First-principles data

hydroxylated cubic bixbyite In2O3(111) (3.4 bridging OH/nm²), O atom (in C2H6InO3; bonded to H and O; donating an H bond to O) of the adsorbed product of the step O-InMe2* + O3 → O-InMe(CH2-OOOH)* (earlier: InMe3 binds at O-H and loses Me as CH4), adsorption density 0.56 nm⁻² by r2SCAN ΔSCF on r2SCAN+rVV10 geometries (remark: not checked against measurements; the product may have lower forms; less sure, as electrons probably drifted into a level that the hole pulls down) -> O 1s binding energy minus that of O bonded to O in gaseous O3 -4.17 eV, final-state term of the O 1s CLS (ref. O bound to O in gas-phase O3) -2.69 eV
Be-doped wurtzite ZnO with Be on 8.33% of cation sites, (0001) film, +2% biaxial strain, one Zn44Be4O48 SQS, lowest-barrier unconstrained switching path found, 48 f.u. by HSE06 on r2SCAN+rVV10 geometries (remark: not checked against measurements) -> polarization reversal barrier 48.8 meV per formula unit
F-43m InAs containing 5.6×10²⁰ cm⁻³ of Sb_As defects (3.12% of As sites), neutral dopant repeated periodically, cell clamped at the dopant-free r2SCAN+rVV10 lattice, SO coupling ignored by TASK on r2SCAN geometries (remark: not checked against measurements) -> CB velocity ratio (doped/undoped, corrected for zone folding, at the EF expected for 1 e⁻ per dopant) 1, spectral weight of the unfolded conduction band at the level corresponding to one electron per dopant 97 %, contribution of antimony orbitals to the conduction band at the hypothetical Fermi surface for one electron per dopant 1.4 %, host CB weight on the substitution site before doping (at EF for one electron per dopant) 1.3 %
amorphous In-Ga oxide (In:Ga = 1:2), O atom (bonded to 1 In and 2 Ga at 1.85 to 2.26 Å), defect-free, quenched sample 3 by LAK on r2SCAN geometries (remark: such values missed their lab check; a learned potential made the glass) -> ¹⁷O C_Q 5.59 MHz
amorphous In-Zn oxide (In:Zn = 1:5), O atom (bonded to 1 In and 4 Zn; 3.63 Å from the defect) at an O vacancy holding one H (charge +1; as H on metal; the missing O was bonded to 2 In and 2 Zn; nearest metals Zn at 1.9 Å, In at 2.2 Å, In at 2.4 Å, Zn at 2.7 Å and Zn at 3.6 Å) by r²SCAN (remark: such values missed their lab check; a learned potential made the glass; the sign means little, as η is near 1) -> ¹⁷O C_Q 2.79 MHz, electric-field-gradient (EFG) asymmetry η 0.97
diamond(100)-(2×1), with one H on each dimer atom, after replacing 11.9 H per nm² by F, removal of one surface atom as CF4(g), 1.01 nm² surface cell by HSE06//r2SCAN+rVV10 (remark: not checked against measurements; an upper bound) -> energy of removal at the most favourable site found, using surface ligands where any are needed 7.06 eV
S at the Σ5 (210)[001] symmetric tilt grain boundary in bcc W, substituting on the most open W site, one solute atom per 0.90 nm² by r²SCAN (remark: this method missed its lab check; the solute relaxes over 1 Å off that site) -> segregation energy from substitutional solution in bulk tungsten (negative when the solute is bound) -1.60 eV
monoclinic gallium(III) oxide, Mg–vacancy complex (MgGa–VGa), on Ga bonded to 4 O at 1.84 Å on average and Ga bonded to 6 O at 2.00 Å on average, magnetization 2 μB per cell at charge -2 and 1 μB per cell at charge -3, not the lowest-energy form at charge -2 by DD-r2SCAN + one-dimensional multiphonon theory with HSE06 coupling (remark: the pair isn't bound at some charges; an unsure charge correction; the host also self-traps holes; its two charges lie on unlike sites; from an extrapolated curve; other routes probably dominate; such values missed their lab check badly, and real capture can be far faster) -> σp (direct multiphonon, 300 K, q = -3) 2.1e-16 cm²